Task: estimate the HSE06 on r2SCAN geometries result for a Zn atom (bonded to 4 O; 3.43 Å from the defect) at an O vacancy holding one H (charge +1; as H on metal; the missing O was bonded to 4 Zn; nearest metals Zn at 2.1 Å, Zn at 2.3 Å, Zn at 2.4 Å, Zn at 2.6 Å and Zn at 3.3 Å) in amorphous In-Ga-Zn oxide (In:Ga:Zn = 1:1:4) (remark: such values missed their lab check; a learned potential made the glass; includes a lasting rearrangement of the glass; the sign means little, as η is near 1).
Answer: ⁶⁷Zn NMR quadrupolar coupling parameter C_Q 14.9 MHz

Task: estimate the r²SCAN result for a Zn atom (bonded to 4 O at 1.92 to 2.10 Å) in amorphous indium-zinc oxide (1:3 In:Zn) (non-defective cell, melt-quench realization 1) (remark: such values missed their lab check; a learned potential made the glass).
Answer: ⁶⁷Zn NMR quadrupolar coupling parameter C_Q 35.9 MHz and quadrupolar asymmetry 0.44

Q: What does LAK on r2SCAN geometries give for a Zn atom (bonded to 3 O at 1.90 to 1.97 Å) in amorphous phase of InGaZnO₄ (270 K/ps quench) (non-defective cell, melt-quench realization 8) (remark: such values missed their lab check; a learned potential made the glass)?
A: The ⁶⁷Zn NMR quadrupolar coupling parameter C_Q is 46.9 MHz.

Q: What does r2SCAN with semicore states give for a Zn atom (bonded to 4 O at 1.96 to 2.10 Å) in amorphous gallium-zinc oxide (1:1 Ga:Zn) (non-defective cell, melt-quench realization 2) (remark: such values missed their lab check; a learned potential made the glass)?
A: The ⁶⁷Zn NMR quadrupolar coupling parameter C_Q is 15.9 MHz.

Task: estimate the HSE06 on r2SCAN geometries result for a Zn atom (bonded to 4 O; to 5 O without the defect; 2.36 Å from the defect) at an O vacancy holding two H (charge 0; as two H on metals; the missing O was bonded to 1 In, 1 Ga and 2 Zn; nearest metals In at 1.9 Å, Zn at 2.4 Å, Zn at 2.4 Å, Ga at 2.7 Å and Zn at 3.4 Å) in a-InGaZnO (In:Ga:Zn = 1:1:2) (remark: such values missed their lab check; a learned potential made the glass; includes a lasting rearrangement of the glass).
Answer: ⁶⁷Zn NMR quadrupolar coupling parameter C_Q -24.0 MHz

Q: What does LAK on r2SCAN geometries give for a Zn atom (with a share of the trapped electrons; neighbours O at 2.01 and 2.02 Å; nearest metal In at 2.87 Å; 1.52 Å from the defect) at an O vacancy (charge 0; the missing O was bonded to 2 In, 1 Ga and 1 Zn; nearest metals Zn at 1.5 Å, In at 1.9 Å, Ga at 2.5 Å, In at 2.6 Å and Zn at 3.1 Å) in a-InGaZnO (In:Ga:Zn = 2:1:2) (remark: such values missed their lab check; a learned potential made the glass)?
A: The ⁶⁷Zn NMR quadrupolar coupling parameter C_Q is 37.7 MHz and the quadrupolar asymmetry is 0.28.

Q: What does r²SCAN give for a Zn atom (bonded to 4 O; 3.90 Å from the defect) at an O vacancy (charge +2; the missing O was bonded to 4 Zn; nearest metals Zn at 2.4 Å, Zn at 2.5 Å, Zn at 2.5 Å, Zn at 2.7 Å and Zn at 3.6 Å) in amorphous gallium-zinc oxide (1:5 Ga:Zn) (remark: such values missed their lab check; a learned potential made the glass; the sign means little, as η is near 1)?
A: The ⁶⁷Zn NMR quadrupolar coupling parameter C_Q is 37.9 MHz and the quadrupolar asymmetry is 0.92.

Task: estimate the r²SCAN result for a Zn atom (bonded to 4 O; 2.32 Å from the defect) at interstitial H (charge +1; as a hydroxyl; nearest metals Zn at 2.3 Å, In at 2.6 Å, In at 2.6 Å, Zn at 2.6 Å and In at 3.0 Å) in a-InGaZnO (In:Ga:Zn = 4:2:3) (remark: such values missed their lab check; a learned potential made the glass; the structure isn't a minimum in HSE06; includes a lasting rearrangement of the glass).
Answer: ⁶⁷Zn NMR quadrupolar coupling parameter C_Q 26.9 MHz and quadrupolar asymmetry 0.76

Q: What does LAK on r2SCAN geometries give for a Zn atom (neighbours O at 1.85, 1.98 and 2.03 Å; H at 1.69 Å; nearest metal Zn at 2.83 Å; 1.69 Å from the defect) at an O vacancy holding two H (charge +2; as one H on metal and a hydroxyl; the missing O was bonded to 2 In and 2 Zn; nearest metals Zn at 2.0 Å, In at 2.1 Å, In at 2.6 Å, Zn at 3.0 Å and Zn at 3.0 Å) in amorphous indium-zinc oxide (1:2 In:Zn) (remark: such values missed their lab check; a learned potential made the glass)?
A: The ⁶⁷Zn NMR quadrupolar coupling parameter C_Q is -21.0 MHz and the quadrupolar asymmetry is 0.78.

Task: estimate the r2SCAN with semicore states result for a Zn atom (bonded to 4 O at 1.87 to 2.03 Å) in a-InGaZnO (In:Ga:Zn = 5:1:6) (non-defective cell, melt-quench realization 3) (remark: such values missed their lab check; a learned potential made the glass).
Answer: ⁶⁷Zn NMR quadrupolar coupling parameter C_Q -20.7 MHz

Task: estimate the HSE06 on r2SCAN geometries result for a Zn atom (bonded to 4 O; 3.45 Å from the defect) at interstitial H (charge -1; as a hydroxyl; nearest metals Ga at 2.4 Å, In at 2.7 Å, In at 2.8 Å, Ga at 3.1 Å and Zn at 3.4 Å) in a-InGaZnO (In:Ga:Zn = 1:3:2) (remark: such values missed their lab check; a learned potential made the glass; metals trap two of the electrons, and in HSE06 such forms are almost never as stable as charge +1).
Answer: ⁶⁷Zn NMR quadrupolar coupling parameter C_Q 17.3 MHz

Task: estimate the LAK on r2SCAN geometries result for a Zn atom (bonded to 4 O; 2.70 Å from the defect) at an O vacancy holding one H (charge +1; as H on metal; the missing O was bonded to 1 Ga and 3 Zn; nearest metals Ga at 1.7 Å, Zn at 2.1 Å, Zn at 2.4 Å, Zn at 2.8 Å and Zn at 3.3 Å) in a-InGaZnO (In:Ga:Zn = 1:3:6) (remark: such values missed their lab check; a learned potential made the glass).
Answer: ⁶⁷Zn NMR quadrupolar coupling parameter C_Q 18.8 MHz

Task: estimate the r2SCAN with semicore states result for a Zn atom (bonded to 4 O at 1.99 to 2.03 Å) in a-InGaZnO (In:Ga:Zn = 1:4:1) (non-defective cell, melt-quench realization 2) (remark: such values missed their lab check; a learned potential made the glass).
Answer: ⁶⁷Zn NMR quadrupolar coupling parameter C_Q 18.7 MHz

Task: estimate the LAK on r2SCAN geometries result for a Zn atom (bonded to 4 O and 1 H; to 4 O without the defect; 1.82 Å from the defect) at interstitial H (charge -1; as H on metal; nearest metals Zn at 1.6 Å, Zn at 1.8 Å, In at 2.6 Å, In at 2.8 Å and Zn at 3.2 Å) in amorphous indium-zinc oxide (1:1 In:Zn) (remark: such values missed their lab check; a learned potential made the glass; usually not the lowest form at this charge; includes a lasting rearrangement of the glass; the sign means little, as η is near 1).
Answer: ⁶⁷Zn NMR quadrupolar coupling parameter C_Q 14.1 MHz

Q: What does HSE06 on r2SCAN geometries give for a Zn atom (bonded to 4 O at 1.91 to 2.07 Å) in a-InGaZnO (In:Ga:Zn = 5:1:3) (non-defective cell, melt-quench realization 4) (remark: such values missed their lab check; a learned potential made the glass)?
A: The ⁶⁷Zn NMR quadrupolar coupling parameter C_Q is 18.2 MHz.

Q: What does HSE06 on r2SCAN geometries give for a Zn atom (bonded to 4 O at 1.93 to 2.11 Å) in amorphous gallium-zinc oxide (1:2 Ga:Zn) (non-defective cell, melt-quench realization 2) (remark: such values missed their lab check; a learned potential made the glass)?
A: The ⁶⁷Zn NMR quadrupolar coupling parameter C_Q is 22.2 MHz.